Simulation summary

bare TiN(100) vs. a-HfO2, σ(OH) = 6.7 nm⁻², initial uptake of tetrakis(dimethylamido)hafnium after the inhibitor acetylacetone (enol) (100 Pa; a full layer wherever it stays), p_precursor = 10 Pa; transition-state theory on r2SCAN+rVV10 (no better than guessing on published processes) (remark: this method missed its lab check on sticking probabilities; first steps on ideal surfaces, not a film's selectivity; one patch of a glass that a learned potential made; the limits are for a further step that takes 1 s or no time; this approach missed its lab check on selectivity; uptake on HfO2 may be too low; uptake on TiN(100) may be too low); lower limit of log10 of the uptake rate on TiN(100) over that on HfO2 (150 °C): -32.1; lower limit of log10 of the uptake rate on TiN(100) over that on HfO2 (250 °C): -26.2; lower limit of log10 of the uptake rate on TiN(100) over that on HfO2 (350 °C): -22.1; upper limit of log10 of the uptake rate on TiN(100) over that on HfO2 (150 °C): -25.3; upper limit of log10 of the uptake rate on TiN(100) over that on HfO2 (250 °C): -17.9; upper limit of log10 of the uptake rate on TiN(100) over that on HfO2 (350 °C): -13.3